Within r²SCAN, hexagonal Ni3W (space group P63/mmc, No. 194) is found to have an average DOS within approximately ±0.2 eV of the Fermi level of 0.895 states/eV per atom and an energy per atom referenced to the I4/mmm structure of 50.07 meV per atom.
MgYZn2In (space group I-4m2) was studied in AM05, where its average DOS within approximately ±0.2 eV of the Fermi level equals 0.506 states/eV per atom.
Within SCAN+rVV10, monoclinic BeSe2 (space group C2/m, No. 12) is found to have an average DOS within approximately ±0.2 eV of the Fermi level of 0.162 states/eV per atom and a ⟨vF⟩ of 5.214 10⁵ m/s.
Within HSE06, W2CuGa (space group Pmmm) is found to have an average DOS within approximately ±0.2 eV of the Fermi level of 0.365 states/eV per atom.